First-principles data

| crystal | symmetry | system | functional | remark | defect formation energy [eV] |
|---|---|---|---|---|---|
| NbAlPb₂O₆ | P4/mmm, #123 | neutral Alᵢ, 30-atom supercell, elemental reference states | PW91 | doubtful: it includes the strain energy of another functional's geometry | 3.2 |